Simulation summary

With r²SCAN + T-matrix, we obtain for interstitial Fe in diamond cubic Si (space group Fd-3m) (charge +1, 3 unpaired electrons) (remark: not checked against measurements; leaves out scattering by the defect's spin or reorientation; rough, as its electronic state depends on the k-points) a lowest phonon scattering resonance frequency (sharp or broad) from phase-shift analysis of 2.6 THz. With PBEsol (partly with r²SCAN force constants) + T-matrix, we obtain for interstitial N in β-Ga2O3 (space group C2/m) (neutral, 1 unpaired electron) (remark: not checked against measurements; leaves out scattering by the defect's spin or reorientation) a lowest phonon scattering resonance frequency (sharp or broad) from phase-shift analysis of 3.8 THz. With HSE06 (partly with r²SCAN force constants) + T-matrix, we obtain for a vacancy on As's site in zinc-blende AlAs (space group F-43m) (charge +1) (remark: not checked against measurements; the defect's scattering is probably a little low; a charged defect's resonance can depend on the cell's size; a lower structure may have been missed; this charge state may not be the stable one; rough, as an atom is too loosely held to be harmonic) a lowest phonon scattering resonance frequency (sharp or broad) from phase-shift analysis of 0.95 THz. With r²SCAN + T-matrix, we obtain for a P interstitial in c-BN (charge +3) (remark: not checked against measurements; the defect's scattering is probably a little low; a charged defect's resonance can depend on the cell's size) a lowest phonon scattering resonance frequency (sharp or broad) from phase-shift analysis of 8.7 THz. With r²SCAN + T-matrix, we obtain for Pb incorporated on the Mg sublattice in MgO (charge +2) (remark: not checked against measurements; the defect's scattering is probably a little low; a charged defect's resonance can depend on the cell's size) a lowest phonon scattering resonance frequency (sharp or broad) from phase-shift analysis of 3.7 THz. Calculations on a F interstitial in cubic diamond (C) (neutral, 1 unpaired electron) with HSE06 (partly with r²SCAN force constants) + T-matrix (remark: not checked against measurements; leaves out scattering by the defect's spin or reorientation; from a small supercell, whose images affect the defect strongly; rough, as an atom is too loosely held to be harmonic) yield a lowest phonon scattering resonance frequency (sharp or broad) from phase-shift analysis of 3.1 THz. Calculations on Ti incorporated on the C sublattice in 4H-SiC (4H polytype, hexagonal (h) C site, charge +2, Ti relaxed off the site, like an interstitial beside a vacancy) with HSE06 (partly with r²SCAN force constants) + T-matrix (remark: not checked against measurements; the defect's scattering is probably a little low; a charged defect's resonance can depend on the cell's size; from a small supercell, whose images affect the defect strongly) yield a lowest phonon scattering resonance frequency (sharp or broad) from phase-shift analysis of 4.9 THz.